Simulation summary

## amorphous In-Ga-Zn oxide (In:Ga:Zn = 2:1:1), O atom (neighbours In at 2.08 Å (which has 6 O), In at 2.15 Å (4 O), In at 2.15 Å (5 O), In at 2.57 Å (5 O); 3.49 Å from the defect) at an O vacancy (charge 0; the missing O was bonded to 4 In; nearest metals In at 1.9 Å, In at 2.2 Å, In at 2.6 Å, In at 2.7 Å and Zn at 3.2 Å)
LAK ΔSCF on r2SCAN geometries results
remark: not checked against measurements; a learned potential made the glass
O 1s core-level binding energy shift relative to the O average in the defect-free film: -0.04 eV

## CO2* → CO* + O* on Si-terminated tetragonal MoSi2(112) with 12.1 O/nm² preadsorbed, supercell area of 1.24 nm²
harmonic transition-state theory on RPBE//rev-vdW-DF2 results
remark: the surface itself rearranges; the layer has a lower arrangement that the search missed; the barrier may be too high, as the path starts above the reactants' lowest state; the layer rearranges into a higher form than its reference, and a lower one may exist; may include a further rebuilding of the surface
log10 of the forward rate coefficient in s⁻¹ at 200 °C: 0.4
log10 of the forward rate coefficient in s⁻¹ at 300 °C: 2.6
log10 of the forward rate coefficient in s⁻¹ at 400 °C: 4.2

## HfZrO4 (Pc), La on Zr's site, polar orthorhombic phase, Hf and Zr in alternate (001) planes, charge 0, spin 1/2, about C1 symmetry, nucleus: O with 1 Zr at 2.12 Å, 2 Hf at 2.13 to 2.24 Å and 1 La at 2.44 Å, 4.67 Å from the atom with the most spin
DD-PBE0 on HSE06 geometries results
remark: a lower, rearranged state exists
¹⁷O isotropic hyperfine coupling constant: -3.51 MHz
¹⁷O dipolar hyperfine coupling T (A∥ = a_iso + 2T): -2.89 MHz
C_Q(¹⁷O): -1.57 MHz
Voronoi spin population of the atom: 0.016 electrons

## SiH2 adsorbed on the clean W(110) surface, non-dissociative adsorption, θ = 0.88 nm⁻²
rev-vdW-DF2 results
remark: the same calculation in r2SCAN+rVV10 missed its lab check; at best metastable, as a reacted form is lower in r2SCAN+rVV10
E_ad (negative values indicate attraction to the surface): -4.51 eV